Calculated properties

Vanadium (V, which isn't a vacancy) on Si's site next to a vacancy of C in 4H-SiC [P63mc] (on the hexagonal site of C and the quasi-cubic site of Si, net spin 1 μB at charge +2 and 2 μB at charge +1, in a metastable form at charge +1) was studied in HISS (remark: such values missed their lab check), where its Franck–Condon relaxation energy in charge state +2 after a vertical transition from charge state +1 equals 0.40 eV, its Huang–Rhys factor S for relaxation in charge state +2 from the geometry of charge state +1 equals 6.6, its effective vibrational quantum ħΩ at charge +2 along the generalized coordinate Q between charge states +2 and +1 equals 54 meV, its Franck–Condon relaxation energy in charge state +1 after a vertical transition from charge state +2 equals 0.44 eV, its Huang–Rhys factor S for relaxation in charge state +1 from the geometry of charge state +2 equals 7.2 and its effective vibrational quantum ħΩ at charge +1 along the generalized coordinate Q between charge states +2 and +1 equals 54 meV.